Simulation summary

CoIr3Sb4S4 (R3, #146)
functional: DFT-PBEsol
K_0: 152 GPa